At the rev-vdW-DF2 level, YHfPt$_2$ (space group No. 123) shows a mean Fermi velocity ⟨v$_F$⟩ of 4.520 10⁵ m/s.
At the GGA-PBEsol level, TiGe (space group No. 65) (in the unit cell of TiSi) (remark: doubtful) shows a mean Fermi velocity ⟨v$_F$⟩ of 4.397 10⁵ m/s.
At the rev-vdW-DF2 level, B11 TiAg (+0.8% uniaxial strain parallel to [110]) (remark: doubtful) shows a mean Fermi velocity ⟨v$_F$⟩ of 3.435 10⁵ m/s.
At the rSCAN level, Ti2ZnGa (space group P4/mmm) (+3.6% biaxial strain in the (001) plane, other dimensions held) (remark: doubtful) shows a mean Fermi velocity ⟨v$_F$⟩ of 2.457 10⁵ m/s.
According to r2SCAN+rVV10, PbSiC$_2$ (space group No. 25) (remark: doubtful) has a mean Fermi velocity ⟨v$_F$⟩ of 7.141 10⁵ m/s.
At the vdW-DF-cx level, hcp Pt (space group P63/mmc) (remark: doubtful) shows a mean Fermi velocity ⟨v$_F$⟩ of 3.547 10⁵ m/s.
According to LDA, NiAs-type ZrTe (space group No. 194) (remark: doubtful) has a mean Fermi velocity ⟨v$_F$⟩ of 3.292 10⁵ m/s.
According to TM, L10 TiRh (+1.5% uniaxial strain parallel to [001]) has a mean Fermi velocity ⟨v$_F$⟩ of 3.518 10⁵ m/s, a strain energy E$_s$ of 1.340 meV atom⁻¹ and a longitudinal stress in uniaxial tension (+) or compression (−) of 2.379 GPa.
According to GGA-PBEsol, L12 Cu$_3$Au (space group No. 221) (remark: doubtful) has a mean Fermi velocity ⟨v$_F$⟩ of 8.251 10⁵ m/s.
According to rev-vdW-DF2, AsS (space group No. 186) has a mean Fermi velocity ⟨v$_F$⟩ of 3.695 10⁵ m/s and a relative energy vs. the C2/c polymorph of 482.7 meV atom⁻¹.
According to HSE, Hg$_3$Ag (space group No. 25) (in the unit cell of Au$_3$Ag) (remark: doubtful) has a mean Fermi velocity ⟨v$_F$⟩ of 12.29 10⁵ m/s.
According to r²SCAN, alpha-Ti (under +2.25% shear between [0001] and [11-20]) has a mean Fermi velocity ⟨v$_F$⟩ of 2.977 10⁵ m/s, a strain energy E$_s$ of 1.469 meV atom⁻¹ and a shear stress of 1.163 GPa.
According to r²SCAN, Nb$_2$MoNi (space group No. 123) (remark: doubtful) has a mean Fermi velocity ⟨v$_F$⟩ of 3.301 10⁵ m/s.
According to MS2, CsCl-type IrAl (+1.5% uniaxial strain parallel to [001]) (remark: doubtful) has a mean Fermi velocity ⟨v$_F$⟩ of 4.122 10⁵ m/s.
At the HSE level, InNbPt2 (space group P4/mmm) (remark: doubtful) shows a mean Fermi velocity ⟨v$_F$⟩ of 5.956 10⁵ m/s.
According to optB88-vdW, TaNi (space group No. 221) (remark: doubtful) has a mean Fermi velocity ⟨v$_F$⟩ of 3.363 10⁵ m/s.